Task: estimate the rev-vdW-DF2 result for the band of the O-H stretch of weakly hydrogen-bonded OH bonded to Si (one mode per cell) at the reacting site before the step O-MoCl4* + H2O → O-MoCl3(OH)* + HCl (earlier: MoCl5 binds at O-H and loses Cl as HCl) on α-cristobalite SiO2(101) with a single-silanol density of 4.9 nm⁻² (simulation cell of 1.6 nm²).
Answer: average length of the stretching bonds 0.981 angstrom